Simulation summary

r²SCAN predicts that a neutral Ni-on-Si antisite (site 1 of 5) in Co4NiSi10 (C2/m) (45-atom cell) has an electronic density of states near the Fermi level (within about 0.4 eV) of 0.292 states/eV per atom.
r²SCAN gives the orthorhombic Ga3PAsSb(1 0 0) surface (Imm2) (thickness t = 10.1 Å) a computed smallest direct gap of 0.926 eV.
HSE06@PBE gives a 2D sheet of trigonal Mg3ICl5 (P31m) (1-layer-thick film) an ionization potential of 7.92 eV.
r²SCAN gives monoclinic Ta3NbO10 (Pm) an a-axis lattice constant of 5.627 Å, a unit cell dimension b of 3.564 Å and a unit cell dimension c of 12.06 Å.
PBE predicts that a chromium-on-tungsten substitution in a sheet of MoWSe4 (12.5% Cr-doped) (remark: doubtful) has an ionization potential of 5.13 eV.
PET-OMAD-S (machine-learned potential) predicts that the trigonal CdZnSSe(11-20) surface (P3m1) (thickness t = 6.1 Å) has an E_surf of 0.30 J/m².
LDA predicts that hexagonal tungsten mononitride (P6_3mc) has an electronic density of states near the Fermi level (within about 0.4 eV) of 0.682 states/eV per atom.
BLYP gives the tetragonal GeSi5(1 0 0) surface (I-4m2) (H-terminated 7.8 Å slab) a CBM depth below vacuum of 3.08 eV.